DFT results

r2SCAN meta-GGA gives cubic NbVRe<sub>2</sub> (space group Fm-3m) a bulk resistivity at room temperature of 13 μΩ·cm.